Computed values

[r²SCAN] Gd3 N1 Te3 (space group Pnma, #62), (100) face: ionization energy = 5.01 eV
[r²SCAN] Ba5 Nb2 O11 (space group Cmcm, #63), (001) face: ionization energy = 2.78 eV
[r²SCAN] xenotime-type lutetium arsenate, (100) face: ionization energy = 7.87 eV
[r2SCAN+rVV10] Ba2 Se1 Te1 (space group R-3m, #166), (10-14) face: ionization energy = 4.39 eV
[r²SCAN] PrScO3 (space group Pnma), (121) surface (remark: 4f levels left out): ionization energy = 6.14 eV
[r2SCAN+U+rVV10] TaVO5 (space group P21/c), (100) surface: ionization energy = 9.16 eV
[r²SCAN] Lu2 O6 S7 Th2 Zn6 (space group P-4m2, #115), (100) face: ionization energy = 5.17 eV
[r²SCAN] Cu1 N4 Sc1 Ti2 (space group P-3m1, #164), (01-12) face: ionization energy = 4.42 eV
[r²SCAN] O6 Si2 Sn1 (space group C2/c, #15), (110) face: ionization energy = 7.58 eV
[r2SCAN+rVV10] Ba2 Bi1 Li1 Te1 (space group P63/mmc, #194), (10-10) face: ionization energy = 3.51 eV
[r2SCAN+rVV10] Ge1 K1 O4 Sc1 (space group Pnma, #62), (010) face: ionization energy = 5.81 eV
[r²SCAN] gallium borate (space group P6322, #182), (10-12) face: ionization energy = 7.37 eV
[r²SCAN] Ba1 Be1 Ge1 O4 (space group P21/c, #14), (010) face: ionization energy = 5.16 eV
[r2SCAN+rVV10] Cl2 Ge2 I2 Pt1 Te2 (space group P-3m1, #164), (0001) face: ionization energy = 4.35 eV
[r²SCAN] Be1 O4 Rh2 (space group Pnma, #62), (001) face: ionization energy = 5.67 eV
[r²SCAN] Rb2HgH4 (space group P21/m), (10-1) surface: ionization energy = 4.15 eV
[r²SCAN] calcium ferrite-type CaAl2O4 (space group Pnma, #62), (100) face: ionization energy = 3.37 eV
[r²SCAN] Cs2 Se3 Sn1 (space group C2/m, #12), (11-1) face: ionization energy = 4.61 eV
[r²SCAN] wurtzite-derived Mg2PN3, (100) face: ionization energy = 3.76 eV
[r2SCAN+rVV10] lead chloride iodide (space group P4/nmm, #129), (001) face: ionization energy = 7.07 eV
[r2SCAN+rVV10] Ag2 Hg1 S2 Se2 Sn1 (space group C2, #5), (100) face: ionization energy = 5.40 eV
[r²SCAN] O4 Pd1 Sb1 (space group P21/c, #14), (11-1) face: ionization energy = 6.76 eV
[r²SCAN] Ag1 Br4 Sc1 (space group Cmmm, #65), (100) face: ionization energy = 6.27 eV
[r2SCAN+U] BeMnHfO4 (space group Pnma), (100) surface: ionization energy = 4.54 eV
[r2SCAN+rVV10] O4 Ti1 V1 (space group P21/m, #11), (011) face: ionization energy = 5.51 eV
[r²SCAN] AgVWO6 (space group P-1), (101) surface: ionization energy = 7.03 eV
[r²SCAN] Ir1 La2 O6 Sr1 (space group P21/c, #14), (11-2) face: ionization energy = 3.90 eV
[r2SCAN+rVV10] Mg2SnO4 (space group P4122), (110) surface: ionization energy = 6.03 eV
[r²SCAN] Al1 Mo1 O4 Zn1 (space group P-4m2, #115), (001) face: ionization energy = 3.83 eV
[r²SCAN] Ba8Ca3HgSe4O24 (space group Pm-3m), (100) surface: ionization energy = 4.76 eV
[GGA-PBEsol] TlVMoO6 (space group P-1), (001) surface: ionization energy = 6.01 eV
[r²SCAN] As1 Ba2 K1 O5 (space group I4/mcm, #140), (112) face: ionization energy = 2.47 eV